Calculated properties

Crystal & Space group & Theory & Calculated density [g/cm³] \\
\hline
La$_4$IrO$_7$ & C2/m & r2SCAN & 7.66 \\